First-principles data

* orthorhombic Pmc2₁ MgZnO2 with Mo at 1.3×10²¹ cm⁻³ on 6.25% of Mg sites, ordered alloy, periodic array of neutral dopants, at the undoped r2SCAN lattice, site symmetry 1, no spin-orbit coupling: r2SCAN meta-GGA (remark: not checked against measurements; another form is close in energy, and other methods may prefer it) shift on doping of the lowest level into which the conduction band edge splits (majority spin) -0.205 eV, spectral weight of the lowest level into which the conduction band edge splits (majority spin) 78 %, shift on doping of the second-lowest level into which the conduction band edge splits (majority spin) 0.238 eV, spectral weight of the second-lowest level into which the conduction band edge splits (majority spin) 19 %
* F-43m InSb containing 9.0×10²⁰ cm⁻³ of Ge_In defects (6.25% of In sites), periodic doping, neutral charge state, lattice vectors held at pristine r2SCAN+rVV10 values, SOC off: r2SCAN meta-GGA (remark: not checked against measurements; the doped cell's gap is inverted) shift on doping of the lowest level into which the conduction band edge splits -0.323 eV, spectral weight of the lowest level into which the conduction band edge splits 86 %, shift on doping of the second-lowest level into which the conduction band edge splits 1.007 eV, spectral weight of the second-lowest level into which the conduction band edge splits 11 %
* SiGe (F-43m) with V on 3.12% of the Si sites (7.3×10²⁰ cm⁻³), ordered alloy, periodic array of neutral dopants, at the undoped r2SCAN lattice, no spin-orbit coupling: TASK on r²SCAN geometries (remark: not checked against measurements) shift on doping of the lowest level into which the conduction band edge splits (majority spin) -0.041 eV, spectral weight of the lowest level into which the conduction band edge splits (majority spin) 49 %, shift on doping of the second-lowest level into which the conduction band edge splits (majority spin) 0.159 eV, spectral weight of the second-lowest level into which the conduction band edge splits (majority spin) 22 %, shift on doping of the third-lowest level into which the conduction band edge splits (majority spin) 0.337 eV, spectral weight of the third-lowest level into which the conduction band edge splits (majority spin) 21 %
* P63mc 4H-SiC with 2.78% Ti occupancy of the Si sublattice (1.3×10²¹ cm⁻³), neutral dopants periodically arranged on quasi-cubic sites (4 C neighbors, symmetry 3m), undoped lattice constants from r2SCAN, SOC omitted: r2SCAN meta-GGA (remark: not checked against measurements; another form is close in energy, and other methods may prefer it) shift on doping of the lowest level into which the conduction band edge splits -0.186 eV, spectral weight of the lowest level into which the conduction band edge splits 53 %, shift on doping of the second-lowest level into which the conduction band edge splits 0.064 eV, spectral weight of the second-lowest level into which the conduction band edge splits 21 %, shift on doping of the third-lowest level into which the conduction band edge splits 0.241 eV, spectral weight of the third-lowest level into which the conduction band edge splits 18 %
* 4H-SiC (P63mc) doped with 7.6×10²⁰ cm⁻³ Zn (1.56% of the Si sublattice), dopants: neutral and periodic, site: hexagonal, neighbors: 4 C, lattice: undoped r2SCAN, site symmetry: 3m, SOC: off: HSE06 on r²SCAN geometries (remark: not checked against measurements; another form is close in energy, and other methods may prefer it) shift on doping of the lowest level into which the conduction band edge splits (minority spin) 0.052 eV, spectral weight of the lowest level into which the conduction band edge splits (minority spin) 85 %, shift on doping of the second-lowest level into which the conduction band edge splits (minority spin) 0.222 eV, spectral weight of the second-lowest level into which the conduction band edge splits (minority spin) 8 %
* Si3Ge (space group P-4m2) in which S replaces 6.25% of the Ge atoms (7.5×10²⁰ cm⁻³), ordered alloy, neutral dopants in a periodic supercell, undoped r2SCAN lattice parameters, without SOC: HSE06 on r²SCAN geometries (remark: not checked against measurements; its carriers are neither clearly free nor bound; the conduction band edge is ill-defined) shift on doping of the lowest level into which the conduction band edge splits -0.420 eV, spectral weight of the lowest level into which the conduction band edge splits 66 %, shift on doping of the second-lowest level into which the conduction band edge splits 0.205 eV, spectral weight of the second-lowest level into which the conduction band edge splits 22 %
* Sb-doped 2H-MoSe2 (P63/mmc, 6.25% of Se sites substituted, 2.0×10²¹ cm⁻³), neutral dopants periodically arranged in the layered bulk, cell fixed to the undoped r2SCAN+rVV10 one, spin-orbit interaction omitted: HSE06 on r²SCAN+rVV10 geometries (remark: not checked against measurements) shift on doping of the lowest level into which the conduction band edge splits (minority spin) 0.045 eV, spectral weight of the lowest level into which the conduction band edge splits (minority spin) 84 %, shift on doping of the second-lowest level into which the conduction band edge splits (minority spin) 0.209 eV, spectral weight of the second-lowest level into which the conduction band edge splits (minority spin) 8 %
* AlAs (F-43m) with S on 1.56% of the As sites (3.4×10²⁰ cm⁻³), periodic array of neutral dopants, at the undoped r2SCAN lattice, no spin-orbit coupling: r2SCAN meta-GGA (remark: not checked against measurements) shift on doping of the lowest level into which the conduction band edge splits -0.069 eV, spectral weight of the lowest level into which the conduction band edge splits 31 %, shift on doping of the second-lowest level into which the conduction band edge splits -0.014 eV, spectral weight of the second-lowest level into which the conduction band edge splits 66 %
* diamond (Fd-3m) with 0.781% of the C atoms replaced by As (1.4×10²¹ cm⁻³), periodic dopants in the neutral charge state, lattice vectors of the r2SCAN-relaxed undoped host, spin-orbit effects omitted: HSE06 on r²SCAN geometries (remark: not checked against measurements) shift on doping of the lowest level into which the conduction band edge splits -0.279 eV, spectral weight of the lowest level into which the conduction band edge splits 47 %, shift on doping of the second-lowest level into which the conduction band edge splits -0.083 eV, spectral weight of the second-lowest level into which the conduction band edge splits 49 %
* AlSb (F-43m) with Se on 3.12% of the Sb sites (5.4×10²⁰ cm⁻³), periodic array of neutral dopants, at the undoped r2SCAN+rVV10 lattice, no spin-orbit coupling: LAK on r²SCAN geometries (remark: not checked against measurements; its carriers are neither clearly free nor bound; the conduction band edge is ill-defined) shift on doping of the lowest level into which the conduction band edge splits -0.120 eV, spectral weight of the lowest level into which the conduction band edge splits 48 %, shift on doping of the second-lowest level into which the conduction band edge splits 0.065 eV, spectral weight of the second-lowest level into which the conduction band edge splits 48 %
* GaAlAs2 (space group P-4m2) in which Si replaces 6.25% of the Ga atoms (6.8×10²⁰ cm⁻³), ordered alloy, neutral dopants in a periodic supercell, undoped r2SCAN lattice parameters, without SOC: TASK on r²SCAN geometries (remark: not checked against measurements) shift on doping of the lowest level into which the conduction band edge splits -0.217 eV, spectral weight of the lowest level into which the conduction band edge splits 39 %, shift on doping of the second-lowest level into which the conduction band edge splits -0.084 eV, spectral weight of the second-lowest level into which the conduction band edge splits 48 %, shift on doping of the third-lowest level into which the conduction band edge splits 0.087 eV, spectral weight of the third-lowest level into which the conduction band edge splits 8 %